First-principles data

We ran rev-vdW-DF2 on solid C3H6F5NOSi (SMILES C[N+]1(C)O[Si-]1(F)(F)C(F)(F)F) (molecular crystal in the Pnma structure, primitive cell containing 4 formula units) (remark: this method missed its lab check on differences between like compounds; melting and decomposition are ignored; the molecule's bonding changes as it leaves the crystal; this functional's sublimation energies depend on the pseudopotentials) and found that its log10 VP (Pa, -50 °C) is -1.2, its log10 VP (Pa, 0 °C) is 1.7, its log10 VP (Pa, 25 °C) is 2.8, its log10 VP (Pa, 50 °C) is 3.7 and its solid–vapour equilibrium temperature at 1 Torr is 283 K.
We ran r2SCAN ΔSCF on r2SCAN+rVV10 geometries on a C atom (bonded to 3 H and N; one of 4 alike) of intact adsorbed SiMe2(NMe2)2 on pristine (0001) facet of α-phase Al2O3 (0.73 nm⁻² coverage) (remark: its lab check passed, but had no case like this; at best metastable, as a reacted form is lower) and found that its E_B(C 1s) (adsorbate-free surface E_vac = 0, calibrated to one experimental line) is 291.40 eV.